formula & space group & system & method & remark & result \\
\hline
SnZrO3 (tin zirconium oxide) & P4mm & +1% [110] uniaxial strain, lateral dimensions fixed & DFT-PBEsol & - & hole effective mass (harmonic mean over directions) 0.509 m_e \\
Rh-Ni compound RhNi4 & I4/mmm & ε_biax = -2% in the (001) plane & rVV10 & - & V/N 11.7 Å3/atom \\
Pb3CdS4 (lead cadmium sulfide) & Imma & - & MACE-MPA-0 (machine-learned potential) & - & largest normal-mode wavenumber at the simulation cell's Brillouin-zone center 254.3 1/cm; energy relative to the P4/mmm ordering -10.06 meV per atom \\
CaIr2Sn7 & I4/mmm & - & MS-B86bl & doubtful: it includes the strain energy of another functional's geometry & E_form -0.33 eV atom⁻¹ \\